DFT (PBEsol) predicts that a (001)-cut slab of MnYGe (about 14 Å thick (on the ordered crystal's own axes), with La for the outermost Y) has an electronic density of states near the Fermi level (within about 0.2 eV) of 0.643 states/eV per atom, a spin polarization P close to the Fermi level of -54.95 % and a largest local spin magnetic moment μ_spin of 2.127 Bohr magnetons. DFT (PBEsol) gives Si4CSnGe2 (space group Cm) an atomic volume of 19.3 A^3/atom. SOGGA predicts that the (100) surface of In3Ga2As2Sb3 (space group I-4m2) (4.4 Å film) has an ionisation energy of 4.58 eV. DFT (PBEsol) gives Bi-site K (K_{Bi}) in rhombohedral BFO (1 in 8) a cell spin magnetic moment of 2 Bohr magnetons and a largest local spin magnetic moment μ_spin of 3.347 Bohr magnetons. r2SCAN+SOC predicts that Nb-site Hf (Hf_{Nb}) in Ru5Nb2Ti3 (space group P-1) (1 in 6) (remark: doubtful: it includes the strain energy of another functional's geometry) has a substitutional energy of -1.11 eV. mTASK gives M-fergusonite lutetium niobate a calculated largest spacing between adjacent energy levels near the Fermi level of 4.909 eV and a calculated ε(lowest unoccupied) − ε(highest occupied) of 4.909 eV. vdW-DF2 predicts that the (010) surface of NbCoAs (space group Pnma) (5.6 Å film) has an electronic density of states near the Fermi level (within about 0.2 eV) of 1.026 states/eV per atom. DFT (r2SCAN) gives a (010)-oriented surface of NbZrLaN3 (space group P21/m) (9.9 Å film) a γ_surf of 1.91 J/m^2. hybrid DFT (HSE06) predicts that a (110)-oriented surface of MoV2Nb (space group P4/mmm) (8.7 Å film) has a work function Φ of 4.63 eV. hybrid DFT (HSE06) gives Cd-site In (In_{Cd}) (site 4 of 4) in Zn2Cd4Se3Te3 (space group P3m1) (1 in 12) a calculated largest spacing between adjacent energy levels near the Fermi level of 0.636 eV and a calculated ε(lowest unoccupied) − ε(highest occupied) of 0.000 eV. PET-MAD-S 1.6 (machine-learned potential) predicts that a neutral vacant Ge site (Va_{Ge}) (site 2 of 2) in CuBa2Ge3 (space group Fmmm) (24-atom cell, from the pure elements) has an E_form of 1.88 eV. MS0 gives a neutral Nb vacancy in TaNb2W5 (space group I4/mmm) (32-atom cell, from the pure elements) (remark: doubtful: it includes the strain energy of another functional's geometry) an E_form of 5.44 eV. DFT-LDA gives a (010)-oriented surface of Zn2CdTe3 (space group Imm2) (6.6 Å film) a CBM depth below vacuum of 3.97 eV. DFT (PBEsol) predicts that a neutral Mg vacancy (13-fold site) in Mg6In2Ga (space group P-62m) (27-atom cell) has an electronic density of states near the Fermi level (within about 0.4 eV) of 0.345 states/eV per atom. MACE-MPA-0 (machine-learned potential) predicts that ordered PbSe0.5Te0.5 (space group Imma) has an E_f of -0.48 eV atom⁻¹. DFT (PBEsol) predicts that Cd4SeTe2S (space group Pm) has an E_f of -0.45 eV atom⁻¹. hybrid DFT (HSE06) gives Se substituting for O in ZnAl2O4 spinel (space group Fd-3m) (1 in 16) a calculated largest spacing between adjacent energy levels near the Fermi level of 3.740 eV and a calculated ε(lowest unoccupied) − ε(highest occupied) of 3.740 eV. PBEsol+D3(BJ) predicts that Hg3Pb2SnCa3O6Cl6 (space group Cm) has a calculated electronic band gap of 2.17 eV. DFT-LDA gives Zr2NbCN2 (space group I4/mmm) an electronic density of states near the Fermi level (within about 0.2 eV) of 0.304 states/eV per atom. BEEF-vdW predicts that neutral antisite Al on the Ge sublattice (Al_{Ge}) in AlCo2Ge (space group Fm-3m) (32-atom cell) has an electronic density of states near the Fermi level (within about 0.4 eV) of 0.447 states/eV per atom, a spin polarization P close to the Fermi level of 28.09 %, a cell spin magnetic moment of 8.848 Bohr magnetons and a largest local spin magnetic moment μ_spin of 0.604 Bohr magnetons. r2SCAN+SOC gives Sc9ZrIn2 (space group P4/mmm) an electronic density of states near the Fermi level (within about 0.4 eV) of 1.282 states/eV per atom. DFT (r2SCAN) predicts that Sn-site Bi (Bi_{Sn}) in SnAg2MgSe4 (space group I-42m) (1 in 4) has a length of lattice vector a of 5.969 Å, a c-axis length of 12.46 Å, a doped-site bond distance d_avg, averaged over the 4 nearest neighbours of 2.748 Å and an atomic volume change ΔΩ/Ω0 of 1.130 %. DFT (PBEsol) predicts that PtZr3N (space group Cmcm) has a lowest optical-branch frequency at the BZ center (negative for an imaginary mode) of 90.19 cm^-1. hybrid DFT (HSE06) predicts that K3ScH6 (space group C2/m) has an atomic volume of 18.2 A^3/atom.